crystal & symmetry & system & theory & remark & E_form [eV/atom] & measured \\
\hline
wadsleyite (dimagnesium silicate) & Imma, orthorhombic & - & DFT-r2SCAN & - & -3.0 & formation enthalpy = -2142 kJ/mol (β, 298 K) \\
GeSbSe & C2/m, monoclinic & 2D slab, 1-layer slab & vdW-DF3-opt1 & doubtful: it includes the strain energy of another functional's geometry & 0.1 & - \\
Pt2La3Si4 & C2/m, monoclinic & - & OFR2 & doubtful: it includes the strain energy of another functional's geometry & -1.1 & - \\
Rh4YMgSb2 & R-3m, rhombohedral & - & DFT-HSE06 & doubtful: it includes the strain energy of another functional's geometry & -0.9 & - \\
Ta2BaSe5S & Cm, monoclinic & - & PET-MAD-S 1.6 (machine-learned potential) & - & -1.1 & - \\
CoMoSi & Pnma, orthorhombic & - & PET-OMat-S (machine-learned potential) & - & -0.5 & - \\
Zn5S4Te & I-4 & - & DFT-PBEsol & - & -0.7 & - \\
WMo3 & Fm-3m, cubic & - & RPA@r2SCAN & - & 0.0 & - \\
Ga3AlAu2Cu2Zr4 & Cmm2, orthorhombic & - & DFT-PBEsol & - & -0.5 & - \\
Zn4Rh2Y & P42/mnm, tetragonal & - & DFT-r2SCAN & - & -0.5 & - \\
Ag2SiAs2 & I-42d, tetragonal & - & vdW-DF3-opt2 & doubtful: it includes the strain energy of another functional's geometry & 0.1 & - \\
SnGeIn4Te8 & C2/m, monoclinic & 2D slab, 1-layer slab & DFT-r2SCAN & doubtful: it includes the strain energy of another functional's geometry & -0.3 & - \\
Pt7Pd5Sc2Mg2 & I-42m, tetragonal & - & DFT-PBEsol & - & -0.8 & - \\
Rh6Nb7 & R-3m, rhombohedral & - & SevenNet-0 (machine-learned potential) & - & -0.3 & - \\
Mo4W2TaTi2 & C2/m, monoclinic & - & r2SCAN+SOC & doubtful: it includes the strain energy of another functional's geometry & -0.1 & - \\
SnGeS2Se2 & Cm, monoclinic & - & TM & doubtful: it includes the strain energy of another functional's geometry & -0.4 & - \\